TlHgInBr5Cl (No. 1) / PBEsol (remark: doubtful: the cell and its end members may not have kept one structure) / energy of mixing from TlHgInCl6 and TlHgInBr6 in the P312 structure: -0.673 meV/atom